DFT results

formula; symmetry; method; √⟨u_a²⟩ of O at 298 K [Å]; root mean square displacement (RMSD) of O along the crystallographic b axis at 298 K [Å]; rms vibrational amplitude of oxygen in the c direction at 298 K [Å]
CsIn3O5; Pnma; r²SCAN; 0.102; 0.089; 0.097